DFT results

Q: What does r²SCAN give for the C–Ti complex (Cᵢ–Ti_Si) in 4H-SiC (4H, charge 0, sites Si[4 C, 1.88–1.89 Å] and C[4 Si, 1.89 Å])?
A: The net atomic charge from Bader analysis for one C atom 1.0 Å from the center of the defect is -1.21 e, the net atomic charge from Bader analysis for one C atom 1.4 Å from the center of the defect is -1.33 e, the C Bader charge averaged over 2 atoms located 2.2 Å from the center of the defect is -2.54 e, the net atomic charge from Bader analysis for one Si atom 2.7 Å from the center of the defect is 2.75 e, the net atomic charge from Bader analysis for one C atom 2.8 Å from the center of the defect is -2.59 e and the Si Bader charge averaged over 2 atoms located 2.8 Å from the center of the defect is 2.76 e.

Q: What does r2SCAN on r2SCAN+rVV10 geometries give for a C atom (in C6H5CoO; bonded to H, 2 C and Co; one of 5 alike) of the adsorbed product of the step CoCp(CO)2 → Co(C5H5)(CO)* + CO* on bare TiN(100) (coverage 0.86 per nm²) (remark: the product may have lower forms)?
A: The net Bader charge of the carbon atom in the ground state is -0.12 e, the q_Bader(C) with the core hole (hole charge included) is -1.25 e, the increase in the adsorbate's Bader electron population with the core hole (an overestimate of the charge transfer) is 0.65 and the highest minus lowest initial-state C 1s core-level shift (CLS) among like atoms is 0.40 eV.

Q: What does r2SCAN on r2SCAN+rVV10 geometries give for a C atom (in C3H8O3V; bonded to 3 H and C; one of 2 alike) of the adsorbed product of the step O-VO(OiPr)2* + H2O → O-VO(OH)(OiPr)* + iPrOH (earlier: VO(OiPr)3 binds at O-H and loses OiPr as iPrOH) on α-cristobalite SiO₂(101) with 4.9 Q³ silanols/nm² (adsorbed at a surface density of 0.61 × 10¹⁴ per cm²) (remark: the product may have lower forms)?
A: The net Bader charge of the carbon atom in the ground state is -0.02 e, the q_Bader(C) with the core hole (hole charge included) is -1.12 e, the increase in the adsorbate's Bader electron population with the core hole (an overestimate of the charge transfer) is 0.08 and the highest minus lowest initial-state C 1s core-level shift (CLS) among like atoms is 0.11 eV.

Q: What does r2SCAN on r2SCAN+rVV10 geometries give for a C atom (bonded to 2 H and 2 C; one of 2 alike) of intact adsorbed Ru(EtCp)2 on a-HfO₂ (6.7 F/nm²) (adsorbed at a surface density of 0.84 × 10¹⁴ per cm²) (remark: one small patch, and a learned potential made the glass; the surface is metastable, as it has a lower form)?
A: The net Bader charge of the carbon atom in the ground state is 0.10 e, the q_Bader(C) with the core hole (hole charge included) is -1.09 e, the increase in the adsorbate's Bader electron population with the core hole (an overestimate of the charge transfer) is 0.06 and the highest minus lowest initial-state C 1s core-level shift (CLS) among like atoms is 0.29 eV.

Task: estimate the r2SCAN on r2SCAN+rVV10 geometries result for a C atom (bonded to H and C, and to O of the surface) of intact adsorbed C2H2 on bare alpha-Al₂O₃ (0001) (adsorbed at a surface density of 0.73 × 10¹⁴ per cm²).
Answer: net Bader charge of the carbon atom in the ground state 0.00 e, q_Bader(C) with the core hole (hole charge included) -0.71 e and increase in the adsorbate's Bader electron population with the core hole (an overestimate of the charge transfer) 0.60

Q: What does r2SCAN on r2SCAN+rVV10 geometries give for a C atom (bonded to H and 2 C, and to 3 W of the surface) of intact adsorbed Mo(C6H6)2 on bare W(110) surface (adsorbed at a surface density of 0.88 × 10¹⁴ per cm²) (remark: partly dissociated, with a bond stretched by over 18%)?
A: The net Bader charge of the carbon atom in the ground state is -0.40 e, the q_Bader(C) with the core hole (hole charge included) is -1.17 e and the increase in the adsorbate's Bader electron population with the core hole (an overestimate of the charge transfer) is 0.84.

Q: What does r2SCAN on r2SCAN+rVV10 geometries give for a C atom (bonded to 3 H and C) of intact adsorbed BuOH on hydroxylated monoclinic ZrO₂(1̄11) surface (4.5 bridging OH/nm²) (adsorbed at a surface density of 0.75 × 10¹⁴ per cm²) (remark: a bond of the surface opens)?
A: The net Bader charge of the carbon atom in the ground state is -0.04 e, the q_Bader(C) with the core hole (hole charge included) is -1.11 e and the increase in the adsorbate's Bader electron population with the core hole (an overestimate of the charge transfer) is 0.09.

Q: What does r2SCAN on r2SCAN+rVV10 geometries give for a C atom (bonded to 3 H and C; one of 2 alike) of intact adsorbed iPrOH on clean p(2×2)-reconstructed Si₀.₅Ge₀.₅(100) surface with asymmetric dimers (adsorbed at a surface density of 0.82 × 10¹⁴ per cm²) (remark: one random arrangement of the alloy)?
A: The net Bader charge of the carbon atom in the ground state is -0.02 e, the q_Bader(C) with the core hole (hole charge included) is -1.12 e, the increase in the adsorbate's Bader electron population with the core hole (an overestimate of the charge transfer) is 0.15 and the highest minus lowest initial-state C 1s core-level shift (CLS) among like atoms is 0.26 eV.

Q: What does r2SCAN on r2SCAN+rVV10 geometries give for a C atom (in CH2; bonded to 2 H, and to 2 Si of the surface) of reacted CH2 (inserted into a surface Si-Si bond) on Cl-terminated Si(100)-(2×1) (one Cl per dimer atom) (adsorbed at a surface density of 0.85 × 10¹⁴ per cm²) (remark: other products may be lower)?
A: The net Bader charge of the carbon atom in the ground state is -1.33 e, the q_Bader(C) with the core hole (hole charge included) is -1.69 e and the increase in the adsorbate's Bader electron population with the core hole (an overestimate of the charge transfer) is 0.47.

Q: What does r2SCAN on r2SCAN+rVV10 geometries give for a C atom (in C8H13Pt; bonded to 3 H and Pt, and to 2 Ta of the surface) of reacted Pt(MeCp)Me3 (split into C8H13Pt (on Ta) and CH3 (on Ta)) on bare Ta(110) surface (adsorbed at a surface density of 0.81 × 10¹⁴ per cm²) (remark: other products may be lower)?
A: The net Bader charge of the carbon atom in the ground state is -0.47 e, the q_Bader(C) with the core hole (hole charge included) is -1.19 e and the increase in the adsorbate's Bader electron population with the core hole (an overestimate of the charge transfer) is 0.73.

Task: estimate the r2SCAN on r2SCAN+rVV10 geometries result for a C atom (in C4H10Al; bonded to 2 H, C and Al; one of 2 alike) of reacted AlEt3 (split into C4H10AlF (with F from the slab, on F) and C2H5 (on Si)) on β-Si₃N₄(0001) with 6.0 F and 6.0 NH per nm² (adsorbed at a surface density of 0.67 × 10¹⁴ per cm²) (remark: other products may be lower).
Answer: net Bader charge of the carbon atom in the ground state -0.65 e, q_Bader(C) with the core hole (hole charge included) -1.32 e, increase in the adsorbate's Bader electron population with the core hole (an overestimate of the charge transfer) 0.09 and highest minus lowest initial-state C 1s core-level shift (CLS) among like atoms 0.12 eV